compound, symmetry, system, theory, remark, result
AgCuHgSiSe4, I-4, vacancy on the silicon sublattice, r2SCAN with HSE06 band edges, further charges may be stable, transition level above valence band (+2/0) 0.27 eV; transition level below conduction band (+2/0) 0.58 eV; transition level above valence band (0/-2) 0.73 eV; transition level below conduction band (0/-2) 0.12 eV
Ag2CdGeTeSe3, Cm, "selenium-site fluorine, 2a (0.85, 0, 0.71)", r2SCAN+rVV10 with HSE06 band edges, further charges may be stable, transition level above valence band (+1/-1) 0.60 eV; transition level below conduction band (+1/-1) 0.09 eV
Hf3O3N2, Cm, "hafnium-site niobium, 2a (0.73, 0, 0.88)", HSE06, further charges may be stable, transition level above valence band (+1/0) 3.17 eV; transition level below conduction band (+1/0) 1.38 eV; transition level above valence band (0/-1) 3.52 eV; transition level below conduction band (0/-1) 1.03 eV; transition level above valence band (-1/-3) 4.20 eV; transition level below conduction band (-1/-3) 0.34 eV
SrAu2S2, I41/amd, gold interstitial, HSE06, -, transition level above valence band (+1/0) 1.76 eV; transition level below conduction band (+1/0) 0.67 eV; transition level above valence band (0/-1) 2.08 eV; transition level below conduction band (0/-1) 0.34 eV; transition level above valence band (-1/-2) 2.30 eV; transition level below conduction band (-1/-2) 0.13 eV